First-principles data

AlMe3 adsorbed on GaN(0001), with NH2 on three in four of the top Ga atoms and NH3 on the rest, molecular adsorbate, areal density 0.95 nm⁻² by ωB97M-V//r²SCAN+rVV10 (remark: not checked against measurements; the slab has an unscreened polarization field) → E(adsorbate/surface) − E(surface) − ½E(Al2Me6) -0.65 eV